Simulation summary

When an O atom (neighbours Zn at 2.06 Å (which has 4 O), In at 2.11 Å (5 O), In at 2.15 Å (5 O), In at 2.24 Å (6 O); 2.32 Å from the defect) at an O vacancy (charge +2; the missing O was bonded to 2 In, 1 Ga and 1 Zn; nearest metals In at 2.3 Å, In at 2.3 Å, Zn at 2.5 Å, Ga at 2.9 Å and Ga at 3.2 Å) in amorphous InGaZnO4 is calculated with r2SCAN with half a core hole (remark: such values missed their lab check; a learned potential made the glass), the O K-edge XAS onset shift vs. the same atom in the defect-free structure is -0.31 eV and the ΔE_centroid (O K-edge XAS, relative to the same atom without the defect) is -0.43 eV.